Formula	Space group	Method	Formation energy per atom [eV/atom]
hexagonal Y$_3$CuAs$_2$O$_2$	P6$_3$mc	r2SCAN+rVV10	-2.34
In2CrTe6	P1	r2SCAN+rVV10	-0.32
monoclinic Zn$_3$GaN$_3$	P2/m	DFT (r2SCAN)	-0.17
Ni8LaSrB2	P6/mmm	DFT (r2SCAN)	-0.30